DFT results

[DFT (PBEsol)] HfSrO3 [R-3c], substitutional vanadium impurity at the Hf site, 1-in-6 replacement: net spin moment of the cell = 1 μB, largest spin moment on one atom = 0.804 μB